hcp Ru (11-22)[1-100] symmetric tilt grain boundary containing Pt, area per solute atom of 0.95 nm² by r2SCAN meta-GGA (remark: this method missed its lab check) -> solute binding energy at the most stable site relative to a substitutional site in bulk Ru, negative if bound -0.19 eV